| Crystal | Symmetry | Method | Remark | Result |
|---|---|---|---|---|
| intermetallic FeCo2Al4 | I4/mmm, no. 139 | DFT-r2SCAN | - | elastic stiffness constant C11 254 GPa; elastic stiffness constant C12 70.3 GPa; elastic stiffness constant C13 79.2 GPa; elastic stiffness constant C33 230 GPa; elastic stiffness constant C44 117 GPa; elastic stiffness constant C66 113 GPa |
| Hf4C2AsSe | P-6m2, no. 187 | DFT-r2SCAN | - | elastic stiffness constant C11 307 GPa; elastic stiffness constant C12 90.1 GPa; elastic stiffness constant C13 113 GPa; elastic stiffness constant C33 334 GPa; elastic stiffness constant C44 145 GPa |
| intermetallic Sr2Ca3Ag2 | C2/m, no. 12 | DFT-r2SCAN | - | elastic stiffness constant C46 0.3 GPa |
| LaBi6O20P4 | P-1, no. 2 | DFT-r2SCAN | - | elastic stiffness constant C11 167 GPa; elastic stiffness constant C12 28.9 GPa; elastic stiffness constant C13 52.4 GPa; elastic stiffness constant C22 124 GPa; elastic stiffness constant C23 47.1 GPa; elastic stiffness constant C33 109 GPa |
| double perovskite SnMgLa2O6 | - | DFT-r2SCAN | - | elastic stiffness constant C46 3.0 GPa |
| Pt5Si (platinum silicide) | C2/m, no. 12 | DFT-r2SCAN | - | elastic stiffness constant C11 221 GPa; elastic stiffness constant C12 189 GPa; elastic stiffness constant C13 136 GPa; elastic stiffness constant C22 324 GPa; elastic stiffness constant C23 233 GPa; elastic stiffness constant C33 276 GPa |
| Y6GeS5 | C2/m, no. 12 | DFT-r2SCAN | - | elastic stiffness constant C46 26.8 GPa |
| Sr3Au4Si2 | C2/m | DFT-r2SCAN | - | elastic stiffness constant C11 95.4 GPa; elastic stiffness constant C12 43.4 GPa; elastic stiffness constant C13 43.5 GPa; elastic stiffness constant C22 140 GPa; elastic stiffness constant C23 48.8 GPa; elastic stiffness constant C33 99.9 GPa |
| C5H6N2OS | P21/c | r2SCAN+rVV10 | - | elastic stiffness constant C11 19.8 GPa; elastic stiffness constant C12 10.3 GPa; elastic stiffness constant C13 21.4 GPa; elastic stiffness constant C22 36.3 GPa; elastic stiffness constant C23 10.8 GPa; elastic stiffness constant C33 35.0 GPa |
| CaMoB3 | P21/m | DFT-r2SCAN | - | elastic stiffness constant C46 14.6 GPa |
| PdLaSbO6 | P-31c, no. 163 | DFT-r2SCAN | - | elastic stiffness constant C11 250 GPa; elastic stiffness constant C12 131 GPa; elastic stiffness constant C13 105 GPa; elastic stiffness constant C33 175 GPa; elastic stiffness constant C44 59.5 GPa; elastic stiffness constant C15 19.2 GPa |
| ZrTi4Te8 | R-3m | r2SCAN+rVV10 | - | elastic stiffness constant C11 96.1 GPa; elastic stiffness constant C12 22.5 GPa; elastic stiffness constant C13 30.4 GPa; elastic stiffness constant C33 78.7 GPa; elastic stiffness constant C44 36.9 GPa; elastic stiffness constant C14 -11.2 GPa |
| C7H14ClNO6 | P-1, no. 2 | r2SCAN+rVV10 | - | elastic stiffness constant C11 21.4 GPa; elastic stiffness constant C12 15.2 GPa; elastic stiffness constant C13 11.3 GPa; elastic stiffness constant C22 25.3 GPa; elastic stiffness constant C23 8.0 GPa; elastic stiffness constant C33 23.4 GPa |
| intermetallic CaMnSn | P4/nmm, no. 129 | DFT-r2SCAN | - | elastic stiffness constant C11 103 GPa; elastic stiffness constant C12 11.6 GPa; elastic stiffness constant C13 31.6 GPa; elastic stiffness constant C33 80.5 GPa; elastic stiffness constant C44 33.7 GPa; elastic stiffness constant C66 35.2 GPa |
| intermetallic Mg2Pd3In | P-3m1, no. 164 | DFT-r2SCAN | - | elastic stiffness constant C11 182 GPa; elastic stiffness constant C12 89.0 GPa; elastic stiffness constant C13 73.5 GPa; elastic stiffness constant C33 207 GPa; elastic stiffness constant C44 28.8 GPa; elastic stiffness constant C14 -26.3 GPa |
| TiTe (titanium telluride) | I4_1md, no. 109 | DFT-r2SCAN | - | elastic stiffness constant C11 173 GPa; elastic stiffness constant C12 73.7 GPa; elastic stiffness constant C13 58.8 GPa; elastic stiffness constant C33 144 GPa; elastic stiffness constant C44 56.0 GPa; elastic stiffness constant C66 94.3 GPa |
| ZnCaSi2O6 | C2/c, no. 15 | DFT-r2SCAN | - | elastic stiffness constant C46 5.6 GPa |
| CuAuTe2 (copper gold telluride) | C2/m, no. 12 | r2SCAN+rVV10 | elastically unstable | elastic stiffness constant C46 -12.7 GPa |
| Mg4NiIn | Immm | DFT-r2SCAN | - | elastic stiffness constant C11 102 GPa; elastic stiffness constant C12 27.8 GPa; elastic stiffness constant C13 13.8 GPa; elastic stiffness constant C22 77.8 GPa; elastic stiffness constant C23 39.0 GPa; elastic stiffness constant C33 97.1 GPa |
| Rb2TaTe3 (rubidium tantalum telluride) | P-1, no. 2 | r2SCAN+rVV10 | - | elastic stiffness constant C45 -0.2 GPa; elastic stiffness constant C46 0.9 GPa; elastic stiffness constant C56 0.5 GPa |
| intermetallic Mg4PdGa3 | Pmm2, no. 25 | DFT-r2SCAN | - | elastic stiffness constant C11 59.4 GPa; elastic stiffness constant C12 61.8 GPa; elastic stiffness constant C13 39.6 GPa; elastic stiffness constant C22 108 GPa; elastic stiffness constant C23 46.4 GPa; elastic stiffness constant C33 131 GPa |
| Sr4Si2O7F2 | P2_1/c, no. 14 | DFT-r2SCAN | - | elastic stiffness constant C11 143 GPa; elastic stiffness constant C12 59.5 GPa; elastic stiffness constant C13 47.0 GPa; elastic stiffness constant C22 130 GPa; elastic stiffness constant C23 48.2 GPa; elastic stiffness constant C33 127 GPa |
| C18H24K2O8S2 | P-1, no. 2 | r2SCAN+rVV10 | - | elastic stiffness constant C24 5.4 GPa; elastic stiffness constant C25 0.8 GPa; elastic stiffness constant C26 0.6 GPa; elastic stiffness constant C34 14.1 GPa; elastic stiffness constant C35 -0.9 GPa; elastic stiffness constant C36 0.2 GPa |
| Sr2YMoO6 (strontium yttrium molybdenum oxide) | C2/m, no. 12 | r2SCAN+U | - | elastic stiffness constant C11 247 GPa; elastic stiffness constant C12 79.1 GPa; elastic stiffness constant C13 115 GPa; elastic stiffness constant C22 240 GPa; elastic stiffness constant C23 102 GPa; elastic stiffness constant C33 245 GPa |
| Y3FeSi3 (yttrium iron silicide) | C2/m, no. 12 | DFT-r2SCAN | - | elastic stiffness constant C44 79.8 GPa; elastic stiffness constant C55 55.9 GPa; elastic stiffness constant C66 74.9 GPa; elastic stiffness constant C15 -8.1 GPa; elastic stiffness constant C25 0.8 GPa; elastic stiffness constant C35 1.1 GPa |
| Mo2NiP (molybdenum nickel phosphide) | C2/m, no. 12 | DFT-r2SCAN | - | elastic stiffness constant C46 29.8 GPa |
| CdLaPO | R-3m, no. 166 | DFT-r2SCAN | - | elastic stiffness constant C11 150 GPa; elastic stiffness constant C12 58.8 GPa; elastic stiffness constant C13 52.0 GPa; elastic stiffness constant C33 143 GPa; elastic stiffness constant C44 46.3 GPa; elastic stiffness constant C14 -1.0 GPa |
| intermetallic PrAuAl | Pnma, no. 62 | DFT-r2SCAN | - | elastic stiffness constant C44 53.6 GPa; elastic stiffness constant C55 33.2 GPa; elastic stiffness constant C66 31.5 GPa |
| intermetallic Sc4CuAgAu2 | R-3m, no. 166 | DFT-r2SCAN | - | elastic stiffness constant C11 167 GPa; elastic stiffness constant C12 79.5 GPa; elastic stiffness constant C13 68.4 GPa; elastic stiffness constant C33 177 GPa; elastic stiffness constant C44 36.4 GPa; elastic stiffness constant C14 -11.2 GPa |
| Ba6Si2O | P2_1/c, no. 14 | DFT-r2SCAN | - | elastic stiffness constant C11 40.1 GPa; elastic stiffness constant C12 18.0 GPa; elastic stiffness constant C13 16.8 GPa; elastic stiffness constant C22 29.3 GPa; elastic stiffness constant C23 14.8 GPa; elastic stiffness constant C33 37.1 GPa |
| intermetallic Nb6MoNi | I4/mmm, no. 139 | DFT-r2SCAN | - | elastic stiffness constant C11 278 GPa; elastic stiffness constant C12 168 GPa; elastic stiffness constant C13 140 GPa; elastic stiffness constant C33 273 GPa; elastic stiffness constant C44 59.1 GPa; elastic stiffness constant C66 52.7 GPa |
| ZnSc2S4 (zinc scandium sulfide) | Pnma, no. 62 | DFT-r2SCAN | - | elastic stiffness constant C44 38.7 GPa; elastic stiffness constant C55 39.3 GPa; elastic stiffness constant C66 36.1 GPa |